Computed values

r²SCAN+rVV10 on rev-vdW-DF2 geometries predicts that an ordered monolayer of the thiol C7H8S (R-SH → RS* + H*, R = benzyl, H* on a surface anion) on bare (-111) surface of the monoclinic polymorph of ZrO2 (4.51 molecules per square nanometre, with 2 in the computational cell) (remark: not checked against measurements; protons moved, so the layer isn't quite the equation's product) has a reaction energy per molecule (from the uncoated surface and the gas, negative if favourable) of -1.64 eV.
HSE06 ΔSCF on r²SCAN geometries gives an In atom (with a share of the trapped electrons; neighbours O at 2.04, 2.19 and 2.51 Å; nearest metal In at 2.88 Å; 2.97 Å from the defect) at an O vacancy holding one H (charge -1; as H on metal; the missing O was bonded to 3 In; nearest metals In at 1.8 Å, In at 2.0 Å, In at 3.0 Å, In at 3.5 Å and Zn at 3.5 Å) in amorphous In-Zn oxide (In:Zn = 2:1) (remark: not checked against measurements; a learned potential made the glass; it may ionize in a larger cell; metals trap two of the electrons, and in HSE06 such forms are almost never as stable as charge +1; includes a lasting rearrangement of the glass; without the cell's charged background, about 0.2 eV higher per unit of positive charge) a core-level In 3d binding-energy shift (relative to its element's mean in the defect-free film) of -0.55 eV.
r²SCAN ΔSCF gives the barium-nitrogen pair (Ba(Hf)–N(O)) in monoclinic hafnia (charge +3, on the O site with 3 Hf at 2.04 to 2.14 Å, atom: O with 1 N at 1.26 Å, 2 Hf at 2.21 to 2.66 Å and 1 Ba at 2.50 Å, 1.3 Å from the defect) (remark: such values missed their lab check; less sure, as charge may have moved towards the hole) a core-level O 1s binding-energy shift (relative to the same site in the perfect crystal) of 4.53 eV, a core-level O 1s binding-energy shift (relative to the mean over O's sites in the perfect crystal) of 4.28 eV and a final-state (screening) part of the O 1s shift (relative to the same site in the perfect crystal) of -0.11 eV.
HSE06 predicts that V_N near the Si2N2O/Si(001) interface (within a-Si2N2O, 2.4 Å beyond interface 1, first shell of 3 Si) (remark: one site in one model; a metastable level; this method missed its lab check; includes rebonding) has a vertical level above valence band of Si (charge -1 to 0) of -0.01 eV, a relaxation energy after the vertical transition (charge -1 to 0) of 0.82 eV and a mass-weighted displacement ΔQ between the charge states (0/-1) of 2.5 amu^½ Å.
PBEsol predicts that the band of the Si-H stretch of SiH3 bonded to O (the highest in wavenumber of 3 such; one mode per cell) at the reacting site before the step O-H* + O-SiH3* → (O)2SiH2* + H2 (earlier: SiH3(NiPr2) binds at O-H and loses NiPr2 as HNiPr2) on amorphous InGaZnO4 with 6.9 OH per nm² (1.2 nm² cell) (remark: not checked against measurements; one small patch, and a learned potential made the glass; rough, from few k-points) has an infrared intensity (per cell, summed over both in-plane directions) of 38 km/mol.
rev-vdW-DF2 gives the band of the Zr-O stretch of OH bonded to Zr (the lower in wavenumber of 2 such; 2 modes per cell) at the reacting site before the step Zr-O-H* + Hf(NMe2)4 → Zr-O-Hf(NMe2)3* + HNMe2 (earlier: ZrCl4 binds at O-H and loses Cl as HCl, then H2O replaces the grafted group's Cl with OH, releasing HCl (three times)) on α-cristobalite SiO2(101) surface with 4.9 single silanol groups per nm² (simulation cell of 1.6 nm²) (remark: such values missed their lab check in r2SCAN+rVV10; less sure, as it couples to atoms that were held) a harmonic wavenumber (intensity-weighted mean) of 554 cm-1.
harmonic transition-state theory on optB88-vdW//rev-vdW-DF2 predicts that the reaction MoH2Cp2* → MoHCp2* + H* on Mo(111) (remark: the same calculation in rev-vdW-DF2 missed its lab check on barriers; an adsorbate's ring lies on the surface, and has nearly left its metal; it probably has a faster way to split) has a log10 of the forward rate constant in s⁻¹ (200 °C) of 13.0, a log10 of the forward rate constant in s⁻¹ (300 °C) of 13.0, a log10 of the forward rate constant in s⁻¹ (400 °C) of 13.1 and a log10 of the backward rate constant in s⁻¹ (300 °C, per site at unit coverages) of 12.0.
CCSD(T) with measured sublimation enthalpies gives the reaction 7/5 WO2Cl2(g) + 4/5 SiH(CH3)3(g) → W(s) + 2/5 WOCl3(g) + 4/5 SiCl2(g) + 12/5 CO(g) + 4 H2(g) a reaction enthalpy at 298 K of 5.38 eV.
RPBE ΔSCF on r²SCAN+rVV10 geometries gives a C atom (in C8H13Pt; bonded to H and 2 C, and to 2 Ta of the surface) of reacted Pt(MeCp)Me3 (split into C8H13Pt (on Ta) and CH3 (on Ta)) on bare Ta(110) (coverage 0.81 per nm²) (remark: not checked against measurements; other products may be lower) a core-level C 1s binding-energy shift (relative to C bonded to H, 2 C and Pt in gaseous Pt(MeCp)Me3, C-C 1.43 Å, C-Pt 2.33 Å, after adding the adsorbate-free surface's work function) of -1.19 eV.
optB88-vdW//rev-vdW-DF2 predicts that the reaction Si2H6* → SiH3SiH2* + H* on Si-terminated C54-TiSi2(111) precovered with 1.7 C6H6 per nm² (1.82 nm² cell) (remark: the same calculation in rev-vdW-DF2 missed its lab check on clean surfaces' barriers) has a reverse activation barrier from the separately adsorbed products of 0.37 eV and an energy of the transition state relative to the gas-phase reactant of -0.60 eV.
PW6B95-D3(BJ)//ωB97X-D3(BJ) gives the reactant complex of the gas-phase oxidative addition Ru(tmm)(CO)2 + H2S → RuH(tmm)(SH)(CO)2 (singlet; tmm: trimethylenemethane) (remark: not checked against measurements) an enthalpy at 298 K relative to the separated reactants of -100.0 kJ/mol.
HSE06-D3(BJ)//r²SCAN+rVV10 gives the reaction In(CH3)3(g) → In(CH3)2* + CH3* (dissociative adsorption; In(CH3)2 goes to the Si rest atom and CH3 to the Si adatom) at an adatom and the nearest rest atom (bare Si and bare Si) on clean Si(111)-2×2 with adatoms (1.54 nm² cell) (remark: not checked against measurements) an adsorption energy before reaction (negative if bound) of -1.27 eV and a reaction energy (from the separated reactants to the product) of -3.11 eV.
HSE06 gives interstitial H near the interface of Al2O3 on Si(001) (0.5 Å into the amorphous Al2O3 from interface 1, the upper (001) face of Si against Al2O3, bonded to 1 O at charge +1, bonded to 1 Al at charge -1) (remark: one site in one model; a metastable level; its rebonding leaves an atom further out short of a bond; this method missed its lab check) a transition level above valence band of Si (0/-1) of 0.94 eV, a transition level below conduction band of Si (0/-1) of 0.18 eV, a transition level above valence band of amorphous Al2O3 (0/-1) of 3.17 eV and a transition level below conduction band of amorphous Al2O3 (0/-1) of 2.27 eV.
CCSD(T)//ωB97X-D3(BJ) gives the gas-phase ion-pair formation e⁻ + ScCl2(NMe2) → ScCl2⁻ + NMe2⁺ (rearranged) + e⁻ (remark: not checked against measurements; spin-contaminated) a thermochemical threshold energy at 0 K of 8.29 eV.
r²SCAN+rVV10 gives cadmium-doped wurtzite ZnO (8.33% of cation sites) ((0001) film, equibiaxial strain +1%, one SQS realization, cell contents Zn44Cd4O48) (remark: this method missed its lab check) an optical permittivity perpendicular to c of 4.61 and an optical permittivity along c of 4.60.
PBEsol ΔSCF on r²SCAN+rVV10 geometries predicts that a C atom (in C6H7; bonded to H and 2 C, and to Si of the surface) of reacted Pt(MeCp)Me3 (split into C2H6Pt (on Ni and Si), C6H7 (on Ni and Si) and CH3 (on Si)) on pristine (010) facet of Pnma NiSi (smallest lattice constant b) (adsorbate coverage of 0.89 per nm²) (remark: its lab check passed, but had no case like this; the thin slab distorts; the surface is metastable, as it has a lower form; other products may be lower) has a core-level C 1s binding energy (from the Fermi level, calibrated to one measured line) of 284.34 eV.
PBEsol on r²SCAN geometries gives a silver-on-molybdenum substitution (Ag(Mo)) in Mo3Al in Pm-3n (remark: not checked against measurements) a solution energy (against bulk Ag and bulk Mo) of 2.36 eV.
HISS predicts that Si_3≡Si• + Cl near the HfSiO4/Si(001) interface (in the silicon layer, 0.6 Å away from interface 2 with HfSiO4, bottom (001) face) (remark: one site in one model; the site was built around H, so may be tight; a lower structure may be missing; not checked against measurements) has a passivation reaction energy (negative if exothermic) exchanging atoms with Cl2 molecules (Fermi level at mid-gap of Si) of -2.65 eV and a passivation reaction energy (negative if exothermic) from HCl, releasing 1/2 H2 (Fermi level at mid-gap of Si) of -1.63 eV.
TASK on r²SCAN geometries gives InGaZnO4 (R3m) containing 1.4×10²¹ cm⁻³ of Sc_Zn defects (11.1% of Zn sites) (crystalline, separate Ga and Zn layers, periodic dopants (q = 0), undoped r2SCAN cell, w/o SOC) (remark: not checked against measurements) a band velocity relative to the undoped band's (corrected for the array's band folding, at the Fermi surface) of 0.99, a spectral weight kept by the unfolded band (at the Fermi surface) of 98 %, a share of the band on Sc (at the Fermi surface) of 0.7 % and a share of the band on the replaced atom before doping (at the Fermi surface) of 0.8 %.
rev-vdW-DF2 gives Ti(cyclo[CCHCHCHCH])(CH3)2Cp adsorbed on Si/Ti-terminated Ti5Si3(0001) (remark: the program warned about an electronic state; an adsorbate's ring lies on the surface, and has nearly left its metal) a shortest bond from adsorbate Ti to surface Si of 2.70 Å, a shortest bond from adsorbate Ti to surface Ti of 3.14 Å, a shortest bond from adsorbate C to surface Ti of 2.31 Å, a shortest bond from adsorbate H to surface Ti of 1.97 Å, a shortest bond from adsorbate C to surface Si of 2.07 Å and a longest Ti-C bond length within the adsorbate of 2.39 Å.
HSE06 predicts that the aluminum-lithium pair (Al(Ga)–Li(Ga)) in monoclinic gallium(III) oxide (charge -1, spin 1/2, on the Ga site with 4 O at a mean 1.84 Å and the Ga site with 6 O at a mean 2.00 Å, about C1 symmetry, nucleus: Ga with 6 O at 1.93 to 2.09 Å, 2.01 Å from the atom with the most spin) (remark: the isotropic part lacks core polarization) has a principal ⁶⁹Ga hyperfine value (smallest in size) of -66.3 MHz, a principal ⁶⁹Ga hyperfine value (middle in size) of -66.6 MHz and a principal ⁶⁹Ga hyperfine value (largest in size) of -69.1 MHz.
RPBE on r²SCAN geometries predicts that an yttrium-on-zirconium substitution (Y(Zr)) in zirconium diboride in P6/mmm (rich limits from the elemental reference phases or the onset of spontaneous vacancy formation, neglecting secondary compound phases) (remark: not checked against measurements; may not be converged with the cell's size) has a solution energy (Zr-rich, Y from bulk Y) of 1.22 eV and a solution energy (B-rich, Y from bulk Y) of -1.77 eV.
transition-state theory on RPBE with PBEsol's prefactor gives a single Pt adatom on Rh(111) under 1.5% of biaxial tension (remark: not checked against measurements) a rate per path of hopping in the easiest direction (25 °C) of 2.4e+09 s⁻¹, a rate per path of hopping in the easiest direction (100 °C) of 8.5e+09 s⁻¹ and a rate per path of hopping in the easiest direction (250 °C) of 3.7e+10 s⁻¹.
PBEsol on HSE06 geometries gives Ge on Al's site next to Zr on Al's site in α-Al2O3 in R-3c (charge +1, spin 1/2, about C3 symmetry, nucleus: Al with 6 O at 1.82 to 2.03 Å, 3.76 Å from the atom with the most spin, mean of 3 alike) (remark: this charge is never the stable one; the isotropic part lacks core polarization) an isotropic ²⁷Al hyperfine coupling a of 10.1 MHz and an axial ²⁷Al hyperfine coupling b (A∥ = a + 2b) of 0.94 MHz.